{"compound": "BaAg2In6", "space_group": "P4/mmm", "method": "r2SCAN", "bulk modulus B_0 [GPa]": 47}